DFT results

| formula | case | method | remark | ΔEel(quartet → doublet) [eV] |
|---|---|---|---|---|
| gaseous Cr(C2H4)(CO)4⁺ | quartet, cation of: tetracarbonyl(ethylene)chromium | ωB97M-V//ωB97X-D3(BJ) | a ground state's spin is unsure | 0.08 |